Zn2GeO4 (R-3)
functional: GGA-PBE
unit-cell parameter a: 14.454 Å
measured: a = 14.233, c = 9.526 Å (undoped, XRD Rietveld refinement)